Sc9ZrAl2 [P4/mmm], Ga substituting for Al, 1 in 4
functional: r2SCAN+SOC
density of states within about 0.4 eV of the Fermi energy: 1.250 states/eV per atom

Mg5Zn3 [P63/mcm, No. 193]
functional: r²SCAN
density of states within about 0.4 eV of the Fermi energy: 0.327 states/eV per atom

Y2IrPdC [P4/mmm, No. 123], neutral palladium vacancy (VPd), cell size N_atoms = 40
functional: HISS
density of states within about 0.4 eV of the Fermi energy: 0.327 states/eV per atom

RuFe2Ga [F-43m]
functional: r²SCAN
density of states within about 0.4 eV of the Fermi energy: 0.710 states/eV per atom
spin polarization near EF: -48.34 %
largest atomic spin magnetic moment: 2.898 μB

Ni4Zn3Ga [Pmma, No. 51], neutral gallium vacancy (VGa), cell size N_atoms = 32
functional: LDA
density of states within about 0.4 eV of the Fermi energy: 0.471 states/eV per atom

SnMoSe4 [Cm], neutral Sn vacancy, 36-atom cell
functional: HSE
density of states within about 0.4 eV of the Fermi energy: 0.358 states/eV per atom

WC-type zirconium monotelluride, cadmium on the zirconium site (CdZr), 1 out of 18
functional: r2SCAN+SOC
density of states within about 0.4 eV of the Fermi energy: 0.332 states/eV per atom

Sr3Pt7Zn2 [C2/m, No. 12], gallium on the zinc site (GaZn), 1 out of 6
functional: GGA-PBEsol
density of states within about 0.4 eV of the Fermi energy: 0.463 states/eV per atom

AuIn2Sn2Sb [R-3m, No. 166]
functional: r²SCAN
remark: doubtful
density of states within about 0.4 eV of the Fermi energy: 0.477 states/eV per atom

Ir3Si [I4/mcm, No. 140], zinc on the silicon site (ZnSi), 1 out of 8
functional: r²SCAN
density of states within about 0.4 eV of the Fermi energy: 0.617 states/eV per atom

Ti2Pd2Au2InAl [P-4m2, No. 115], neutral gold antisite on the indium site (AuIn), cell size N_atoms = 32
functional: AM05
density of states within about 0.4 eV of the Fermi energy: 0.636 states/eV per atom

Mo3ReS7Te [Pm, No. 6], neutral sulfur vacancy (VS) (site 1 of 7), cell size N_atoms = 24
functional: r2SCAN+D3(BJ)
density of states within about 0.4 eV of the Fermi energy: 0.143 states/eV per atom
total magnetization of the cell: 0.002 μB
largest atomic spin magnetic moment: 0.103 μB

HfMoGe [Pnma, No. 62]
functional: LDA
density of states within about 0.4 eV of the Fermi energy: 0.472 states/eV per atom

NbMoSe4 [C2/m, No. 12]
functional: r2SCAN+D3(BJ)
density of states within about 0.4 eV of the Fermi energy: 0.513 states/eV per atom

Sc4Bi4Te3Se [I4mm, No. 107]
functional: r2SCAN+SOC
density of states within about 0.4 eV of the Fermi energy: 0.309 states/eV per atom

Sc4RuRh2Sn [R-3m, No. 166]
functional: GGA-PBEsol
density of states within about 0.4 eV of the Fermi energy: 0.503 states/eV per atom